Within DFT-r2SCAN, an additional F atom in a-Ru70Ta30 (mean across supercells) (remark: not checked against measurements; the glass itself settled at a site, which makes this unsure; a most stable site has a host atom moved to another place, and a lower one may have been missed; a learned potential made the glass) is found to have a zero-point correction to the solution energy at the most stable site from F2 gas of 0.02 eV. the first transition state in the aqueous cleavage of the Mo-N bond of MoO2(OH)-NHMoO2OH (a cluster model of the oxidised surface of a nitride of Mo) by HO2⁻ (keeping its O-O bond) (3 further explicit waters, etchant at 1 mol/L, a path on which the metal first binds the new group; at this point: Mo-O forms) was studied in B3LYP-D4/C-PCM, where its molybdenum–nitrogen separation along the bond to the leaving group equals 2.118 Å, its modulus of the imaginary frequency ω_i equals 80 cm-1, its molybdenum–oxygen separation along the forming bond equals 3.107 Å and its entering group–reaction centre–leaving group angle equals 64 deg. Within rev-vdW-DF2, an ordered monolayer of the amine C12H27N (R-NH2 → RNH2*, R = dodecyl) on clean Pt(111) (molecules packed at 5 per nm², 1 to a cell) is found to have a number of tail bonds in the gauche conformation of 0 per cell, an avg. no. of bonds to substrate of 1 per molecule and an adsorbate nitrogen to surface platinum bond length of 2.16 Å. Within G0W0 from r2SCAN + r2SCAN relaxation energies, nitrogen in an interstitial position in ordered Mg0.5Zn0.5O in Pmc21 (ordered alloy) (remark: a lower state may be missing; the host's gap may be too narrow; not converged with the cell's size; not checked against measurements) is found to have an acceptor ionization energy (0/-) of 3.91 eV. A defect pair of zinc on the aluminum site and an oxygen-site vacancy in alpha-aluminum(III) oxide in R-3c (charge 0, spin 1/2, about C1 symmetry, nucleus: O with 4 Al at 1.88 to 1.96 Å, 3.04 Å from the atom with the most spin) was studied in r2SCAN on HSE06 geometries, where its nuclear quadrupole coupling constant of ¹⁷O equals 2.65 MHz and its Voronoi spin population of the atom equals 0.037 electrons. An O atom (bonded to 3 In; 3.35 Å from the defect) at interstitial H (charge -1; as H on metal; nearest metals In at 1.8 Å, In at 2.0 Å, In at 3.1 Å, In at 3.2 Å and In at 3.2 Å) in a-In2O3 was studied in DFT-r2SCAN (remark: such values missed their lab check; a learned potential made the glass; usually not the lowest form at this charge), where its ¹⁷O C_Q equals 5.73 MHz and its electric field gradient asymmetry parameter equals 0.74. Within LAK on r2SCAN geometries, an O atom (bonded to 1 In, 1 Ga and 1 Zn; 3.32 Å from the defect) at an O vacancy with one H 2.5 Å away (charge -1; as H on metal; the missing O was bonded to 2 In and 2 Zn; the metals nearest to the vacant site are In at 1.7 Å, Zn at 1.8 Å, In at 2.1 Å, Zn at 2.3 Å and Ga at 3.4 Å) in a-InGaZnO4 (low density, 5.24 g/cc) (remark: such values missed their lab check; a learned potential made the glass; it may ionize in a larger cell; metals trap two of the electrons, and in HSE06 such forms are almost never as stable as charge +1) is found to have a ¹⁷O C_Q of -4.46 MHz. HfSSe (Se-Hf-S from the top) on SnS2 in the AbC CbA stacking (stacking written from the bottom layer up, anion sites capitalized, lattice mismatch fully accommodated by strain) was studied in rev-vdW-DF2 (remark: not checked against measurements; sensitive to the choice of valence shells), where its energy referenced to the AbC AcB stacking order equals 62.51 meV per unit cell and its interlayer spacing d (between the facing atomic planes) equals 3.569 Å. Within DFT-HSE06, an O vacancy near the interface of amorphous SiO2 on β-Ga2O3(-201) (3.0 Å into the β-Ga2O3 from interface 2, at a site bonded to 4 Ga) (remark: one site in one model; shallow levels aren't counted; includes a wider rearrangement of the stack) is found to have a most stable charge state q with Fermi level at the valence-band maximum of β-Ga2O3 of 2 e and a stable charge state at E_F = CBM of β-Ga2O3 of 0.00 e. a bilayer of H-WSeTe (Te-W-Se from the bottom) on H-WSeTe (Se-W-Te from the bottom) sliding from AbA BcB to AbA CaC stacking (sites lettered from the bottom, anions in capitals) was studied in DFT (LDA) (remark: not checked against measurements), where its 2D stiffness coefficient C11 of a single layer equals 117.4 N/m and its 2D stiffness coefficient C12 of a single layer equals 18.4 N/m. polar orthorhombic (Pca21) ZrO2 with La on 3.12% of the cation sites and V on 3.12% of the cation sites (stress-free, one quasi-random Zr30LaVO64 cell, single domain, axis 1 the long one and 3 along the polarization as counted from fluorite) was studied in DFT-r2SCAN (remark: not checked against measurements), where its 33 component of the piezoelectric strain tensor d equals -2.2 pm/V, its 31 component of the piezoelectric strain tensor d equals -7.3 pm/V, its 32 component of the piezoelectric strain tensor d equals -2.4 pm/V, its 15 component of the piezoelectric strain tensor d equals -7.6 pm/V, its 24 component of the piezoelectric strain tensor d equals 10.3 pm/V and its d33,f with in-plane substrate clamping, along c equals -4.75 pm/V. A Zn atom (bonded to 6 O; to 5 O without the defect; 2.92 Å from the defect) at interstitial H (charge -1; as a hydroxyl; nearest metals Ga at 2.3 Å, Zn at 2.4 Å, In at 2.7 Å, Zn at 2.8 Å and In at 2.9 Å) in amorphous 5:1:3 indium-gallium-zinc oxide was studied in HSE06 on r2SCAN geometries (remark: such values missed their lab check; a learned potential made the glass; it may ionize in a larger cell; metals trap two of the electrons, and in HSE06 such forms are almost never as stable as charge +1; includes a lasting rearrangement of the glass), where its zinc-67 quadrupolar coupling C_Q equals 15.8 MHz. Within rev-vdW-DF2, the band of the Si-O stretch of O bonded to Hf and Si (mixed with the Si-O stretch of OH bonded to Si; the higher in wavenumber of 2 such; one mode per cell) at the reacting site after the step O-H* + O-Hf(C5H5)(NMe2)2* → (O)2Hf(C5H5)(NMe2)* + HNMe2 (earlier: HfCp(NMe2)3 binds at O-H and loses NMe2 as HNMe2) on amorphous SiO2 with 4.1 OH per nm² (1.5 nm² cell) (remark: not checked against measurements; one small patch, and a learned potential made the glass; the product may have lower forms) is found to have an IR band intensity per simulation cell (electric field along the surface normal) of 440 km/mol. The recoil ejection of H from the surface of aminated monoclinic HfO2(001), with 3.8 bridging NH2 and 3.8 bridging OH per nm² (kick along the outward normal to the H atom, which has 1 H-O bond to the surface and lies 1.39 Å below the highest atom, 1.06 nm² cell at 0 K, one trajectory after a recoil of 6.002 eV) was studied in r2SCAN molecular dynamics, where its increase in potential energy at t = 1.63 fs equals 1.06 eV, its increase in potential energy at t = 3.59 fs equals 3.20 eV, its increase in potential energy at t = 6.4 fs equals 4.73 eV, its increase in potential energy at t = 13.51 fs equals 5.25 eV, its increase in potential energy at t = 23.12 fs equals 5.26 eV and its increase in potential energy at t = 32.08 fs equals 5.24 eV. H at the Σ11 (113)[1-10] symmetric tilt grain boundary in fcc Ir (interstitial, 1.17 solute atoms per nm²) was studied in PBEsol+SOC + Landauer transport (remark: the same calculation in r2SCAN missed its lab check on pure metals' clean boundaries; may not be converged), where its excess specific resistance relative to the clean boundary equals 0.006 fΩ m², its ASR (area-specific resistance) equals 0.334 fΩ m², its ⟨R⟩, average electron reflection probability equals 39.3 % and its Landauer conductance per unit cross-sectional area equals 1.176 ×10¹⁵ S/m². Within CCSD(T)//ωB97X-D3(BJ), the gas-phase dissociative electron attachment e⁻ + SbMe2(NEtMe) → SbMe2⁻ + NEtMe (remark: not checked against measurements) is found to have a 0 K thermochemical limit for the reaction of 1.38 eV.